Simulation summary

* wurtzite gallium nitride (P6_3mc, #186), Mn-on-Ga substitution (Mn_{Ga}), charge +2, spin 1, about C3v symmetry, nucleus: Ga with 4 N at 1.94 to 1.95 Å, 5.51 Å from the atom with the most spin, mean of 3 alike: DD-PBE0 on HSE06 geometries (remark: the isotropic part lacks core polarization) ⁶⁹Ga isotropic hyperfine coupling 0.77 MHz, b(⁶⁹Ga) (axial hf term, A∥ = a + 2b) 0.10 MHz